{"formula": "Sc2TeS2", "sg": "Fddd, #70", "xc": "r²SCAN", "E_f [eV atom⁻¹]": -1.91}
{"formula": "WAl5", "sg": "P6322, #182", "case": "(30-34)-oriented surface", "xc": "r²SCAN", "surface formation energy [J m⁻²]": 1.75}
{"formula": "Ni5Ge2", "sg": "P63cm, #185", "xc": "GGA-PBEsol", "E_f [eV atom⁻¹]": -0.33}
{"formula": "Pd8Au2Te", "sg": "C2/m, #12", "case": "(112)-oriented surface", "xc": "r²SCAN", "electron work function [eV]": 5.08}